First-principles data

C6H8I2N2Ni (P2/c) by rVV10 (remark: without LO-TO splitting) → top optical phonon 3226 cm-1
monoclinic Ca$_2$Sb$_2$O$_7$ (P2$_1$) by r²SCAN (remark: without LO-TO splitting) → top optical phonon 793 cm-1
rhombohedral CdCr$_2$GeO$_6$ (R3) by SevenNet-0 (machine-learned potential) (remark: without LO-TO splitting) → top optical phonon 642 cm-1
trigonal Li$_3$YAs$_2$ (P$\bar{3}$m1) by GGA-PBEsol (remark: without LO-TO splitting) → top optical phonon 453 cm-1